Calculated properties

PBE+D3(BJ) predicts that ordered SnS₁.₂₅Se₀.₇₅ (space group Cm) (Cm order with 33% unlike pairs) has a volume of 23.7 Å³/atom. DFT (PBEsol) gives GaAlN2 (space group P3m1) (+1% uniaxial strain along [0001]) a static dielectric constant of 9.5.